Ga2NP (#160), neutral nitrogen-on-phosphorus antisite (N_P), 28-atom host supercell, chemical potentials taken from the elemental phases / PET-MAD-S 1.6 (machine-learned potential) / formation energy: -0.55 eV
IrCuAl2 (#67), neutral copper vacancy (V_Cu), 32-atom host supercell, chemical potentials taken from the elemental phases / r2SCAN+SOC (remark: doubtful: it includes the strain energy of another functional's geometry) / formation energy: 0.71 eV
SnSi2Ge3 (#1), neutral silicon-on-germanium antisite (Si_Ge) (site 1 of 6), 24-atom host supercell, chemical potentials taken from the elemental phases / PET-OMat-S (machine-learned potential) / formation energy: 0.14 eV
HgZn3Te4 (#156), neutral tellurium-on-zinc antisite (Te_Zn) (site 1 of 3), 32-atom host supercell, chemical potentials taken from the elemental phases / PBE / formation energy: 2.47 eV
Ti3VSi2C2 (#156), neutral carbon vacancy (Vac_C) (next to 6 Ti), 32-atom host supercell, chemical potentials taken from the elemental phases / SevenNet-l3i5 (machine-learned potential) / formation energy: 2.32 eV
WMoS2Se2 (#1), neutral selenium vacancy (V_Se) (site 2 of 4), 24-atom host supercell, chemical potentials taken from the elemental phases / LDA (remark: doubtful: it includes the strain energy of another functional's geometry) / formation energy: 3.17 eV
ZrNI (#166), neutral zirconium vacancy (V_Zr), 24-atom host supercell, chemical potentials taken from the elemental phases / r2SCAN+D3(BJ) / formation energy: 10.47 eV
HfZrC2 (#166), neutral hafnium vacancy (V_Hf), 28-atom host supercell, chemical potentials taken from the elemental phases / PBEsol / formation energy: 9.70 eV